HSE06 hybrid DFT gives MgV5O12 (space group P1, no. 1) a calculated bandgap energy of 2.07 eV. r2SCAN+U predicts that KMgCrF6 (space group P-31c) has a ΔE_f of -3.35 eV per atom. r2SCAN+rVV10 gives C17H19ClN2O3 (space group C2, no. 5) a density-of-states mass of conduction electrons of 8.7 m₀, a conduction band effective density of states N_c at 300 K of 6.4e+20 cm⁻³, an energy offset of the second conduction band from the first of 0.49 eV, a hole mass of 12 m₀, a valence-band density-of-states effective mass of 12 m₀ and an effective density of states in the valence band at 300 K of 1.1e+21 cm⁻³. r2SCAN meta-GGA predicts that VNi6Rh2 (space group C2/m) has a vanadium electric field gradient (V_zz) of 2.09 ×10²¹ V/m², an EFG asymmetry (V) of 0.16, a V quadrupolar coupling constant C_Q (absolute value) of 2.63 MHz, a V NQR frequency ν_NQR (highest line) of 0.562 MHz, a rhodium electric field gradient (V_zz) of -4.29 ×10²¹ V/m² and an EFG asymmetry (Rh) of 0.13.